DFT results

Q: What does LAK on r2SCAN geometries give for a Ga atom (neighbours O at 1.80, 1.81 and 1.88 Å; H at 1.61 Å; nearest metal Ga at 3.01 Å; 1.61 Å from the defect) at an O vacancy holding one H (charge +1; as H on metal; the missing O was bonded to 2 In and 1 Ga; nearest metals Ga at 1.8 Å, In at 2.0 Å, In at 2.4 Å, Zn at 3.2 Å and Zn at 3.3 Å) in InGaZnO₄ (amorphous, quench rate = 3 K/ps) (remark: such values missed their lab check; a learned potential made the glass)?
A: The ⁷¹Ga QCC (C_Q) is -16.4 MHz and the η_Q is 0.46.